Calculated properties

orthorhombic Al₄Co₆TiTa [#25], -0.5% (001) biaxial strain; PBE; calculated E_gap 0.00 eV
Zn3PAs [Cmme], at 4 GPa; optB88-vdW; N(E) within ~0.2 eV of EF 0.178 states/eV per atom
hexagonal NbWCN [#187]; WC; volume per atom 12.2 A^3/atom
Ga4TeSe2S [P3m1], P3m1 order with 12% unlike pairs; PBE+D3(BJ); mass density 4.938 g/cm3; mean nearest-neighbor separation 2.473 Å; a-axis length 3.819 Å; length of lattice vector c 31.77 Å